{"formula": "Cd₂Pb₃S₃Te₂", "sg": "R3m", "case": "(112̄0)-oriented surface, 6.3 Å film", "xc": "DFT (PBEsol)", "computed Eg^dir [eV]": 0.384}